Calculated properties

InNbF$_{6}$ [No. 225] was studied in r2SCAN meta-GGA, where its pressure coefficient of the band gap dE_g/dP equals -598 meV/GPa, its calculated derivative of the band gap with respect to ln V equals 8.38 eV, its calculated rate of change of the minimum vertical gap with the natural logarithm of volume equals 8.38 eV and its K equals 14.0 GPa. Li$_{2}$Cr$_{2}$O$_{7}$·2H$_{2}$O [No. 15] was studied in r2SCAN meta-GGA, where its pressure coefficient of the band gap dE_g/dP equals -20.6 meV/GPa, its calculated derivative of the band gap with respect to ln V equals 0.62 eV, its calculated rate of change of the minimum vertical gap with the natural logarithm of volume equals 0.57 eV and its K equals 30.0 GPa. Within r²SCAN+U, CuNi$_{2}$(PO$_{4}$)$_{2}$ [No. 2] is found to have a pressure coefficient of the band gap dE_g/dP of 8.8 meV/GPa, a calculated derivative of the band gap with respect to ln V of -0.90 eV, a calculated rate of change of the minimum vertical gap with the natural logarithm of volume of -1.31 eV, a log-log slope of magnetic moment versus volume of 0.04 and a K of 102 GPa. Within r²SCAN+U, bismuth cobaltite (BiCoO$_{3}$) [No. 62] is found to have a pressure coefficient of the band gap dE_g/dP of 2.2 meV/GPa, a calculated derivative of the band gap with respect to ln V of -0.37 eV, a calculated rate of change of the minimum vertical gap with the natural logarithm of volume of -0.10 eV, a log-log slope of magnetic moment versus volume of 0.25 and a K of 165 GPa. YInTeS [No. 160] was studied in r²SCAN+rVV10, where its pressure coefficient of the band gap dE_g/dP equals -173 meV/GPa, its calculated derivative of the band gap with respect to ln V equals 5.21 eV, its calculated rate of change of the minimum vertical gap with the natural logarithm of volume equals 5.67 eV and its K equals 30.2 GPa. Ca$_{10}$(O$_{2}$)(PO$_{4}$)$_{6}$ [No. 147] was studied in r2SCAN meta-GGA, where its pressure coefficient of the band gap dE_g/dP equals 32.7 meV/GPa, its calculated derivative of the band gap with respect to ln V equals -3.09 eV, its calculated rate of change of the minimum vertical gap with the natural logarithm of volume equals -3.16 eV and its K equals 94.5 GPa. HfZrFe$_{2}$Ir$_{2}$Al$_{2}$ [No. 115] was studied in r2SCAN meta-GGA, where its pressure coefficient of the band gap dE_g/dP equals 5.2 meV/GPa, its calculated derivative of the band gap with respect to ln V equals -1.09 eV, its calculated rate of change of the minimum vertical gap with the natural logarithm of volume equals -1.07 eV and its K equals 211 GPa. Within r2SCAN meta-GGA, CeAuSn [No. 186] is found to have a pressure coefficient of the band gap dE_g/dP of 2.4 meV/GPa, a calculated derivative of the band gap with respect to ln V of -0.18 eV, a calculated rate of change of the minimum vertical gap with the natural logarithm of volume of -0.18 eV, a log-log slope of magnetic moment versus volume of -0.02 and a K of 73.5 GPa. As measured, NaSi3BO8 (P-1) has a bulk modulus of 69 GPa (reedmergnerite, single crystal, high-pressure X-ray diffraction). Within r2SCAN meta-GGA, NaSi$_{3}$BO$_{8}$ [No. 2] is found to have a pressure coefficient of the band gap dE_g/dP of 89.4 meV/GPa, a calculated derivative of the band gap with respect to ln V of -6.30 eV, a calculated rate of change of the minimum vertical gap with the natural logarithm of volume of -6.60 eV and a K of 70.4 GPa. Sr$_{2}$ZnBiN [No. 11] was studied in r²SCAN+rVV10, where its pressure coefficient of the band gap dE_g/dP equals -20.1 meV/GPa, its calculated derivative of the band gap with respect to ln V equals 0.94 eV, its calculated rate of change of the minimum vertical gap with the natural logarithm of volume equals -4.29 eV and its K equals 47.0 GPa. Within r²SCAN+U, SrCaMnTiO$_{6}$ [No. 99] is found to have a pressure coefficient of the band gap dE_g/dP of 24.5 meV/GPa, a calculated derivative of the band gap with respect to ln V of -4.50 eV, a calculated rate of change of the minimum vertical gap with the natural logarithm of volume of -4.51 eV, a log-log slope of magnetic moment versus volume of 0.40 and a K of 183 GPa. gallium selenate (Ga$_{2}$(SeO$_{4}$)$_{3}$) [No. 148] was studied in r2SCAN meta-GGA, where its pressure coefficient of the band gap dE_g/dP equals 76.3 meV/GPa, its calculated derivative of the band gap with respect to ln V equals -4.43 eV, its calculated rate of change of the minimum vertical gap with the natural logarithm of volume equals -4.84 eV and its K equals 58.1 GPa.